First-principles data

compound & system & functional & remark & result \\
\hline
Pnma GdAlO3(100) on Pnma Sr3SiO(100) & - & r²SCAN+rVV10 & - & work of separation 1.10 J m⁻²; closest atomic contact across the interface 2.37 Å; dipole potential step across the interface 0.55 eV \\
orthorhombic NiGe(001) on cubic CaO(100) & - & r²SCAN+rVV10 & this method failed a lab check: work of separation & work of separation 1.05 J m⁻² \\
film of Rh$_2$Si on 4H-SiC(000$\bar{1}$) & - & r²SCAN with HSE06 band edges & this method failed its lab check & electron Schottky barrier 1.23 eV; hole Schottky barrier 1.91 eV \\
Fm-3m K2Se(110) on Pnna BiTaO4(010) & - & r²SCAN+rVV10 & - & work of separation 0.83 J m⁻²; closest atomic contact across the interface 2.55 Å; dipole potential step across the interface 0.61 eV \\
cubic PrH$_2$(111) on TaN(11$\bar{2}$0) [P$\bar{6}$m2] & - & r²SCAN+rVV10 & - & work of separation 2.15 J m⁻²; closest atomic contact across the interface 1.96 Å; work function difference (PrH$_2$ minus TaN) -1.74 eV \\
SnO$_2$(101) (rutile structure)/Al$_3$Sc(111) interface & - & r²SCAN+rVV10 & this method failed its lab check & work of separation 2.57 J m⁻²; work of adhesion W$_{ad}$ (at most 2γ_metal) 2.57 J m⁻²; wetting angle 44 deg \\
B in place of Ge or Si at the interface of C49-TiSi2(010) on Si0.5Ge0.5(001) & 1.62×10¹⁴ per cm² & r2SCAN & another sort of site lies lower; the Fermi level reaches a band edge; an idealized interface; this method failed its lab check & Schottky barrier height for electrons, φ$_{Bn}$ 0.71 eV; SBH for holes -0.12 eV \\
cubic ZnTe(110) on cubic TlBr(100) & - & r²SCAN+rVV10 & - & work of separation 0.16 J m⁻²; closest atomic contact across the interface 3.41 Å; dipole potential step across the interface 0.07 eV \\
film of YB$_2$ on Ge(111) & - & r2SCAN & - & interfacial energy per unit area (γ$_{int}$) -0.01 J m⁻² \\
tetragonal Sr$_2$TiO$_4$(001) grown on hexagonal Al$_5$C$_3$N(0001) & - & r²SCAN+rVV10 with HSE06 band edges & - & VBO (Sr$_2$TiO$_4$ relative to Al$_5$C$_3$N) -2.45 eV; CBO (Sr$_2$TiO$_4$ relative to Al$_5$C$_3$N) -1.22 eV \\
I-42d ZnGeAs2(100) on Fd-3m MgAl2O4(100) & - & r²SCAN+rVV10 & - & closest atomic contact across the interface 1.88 Å \\
InAsSb (56.25% Sb)–InGaSb (62.5% In) heterointerface, (110) orientation, at the in-plane lattice constant of In$_{0.625}$Ga$_{0.375}$Sb & - & HSE06 with spin–orbit coupling & a layer has next to no gap & CBO (In$_{0.625}$Ga$_{0.375}$Sb relative to InAs$_{0.4375}$Sb$_{0.5625}$) 0.376 eV; VBO (InAs$_{0.4375}$Sb$_{0.5625}$ relative to In$_{0.625}$Ga$_{0.375}$Sb) -0.190 eV; calculated bandgap of InAs$_{0.4375}$Sb$_{0.5625}$ -0.056 eV; calculated bandgap of In$_{0.625}$Ga$_{0.375}$Sb 0.130 eV \\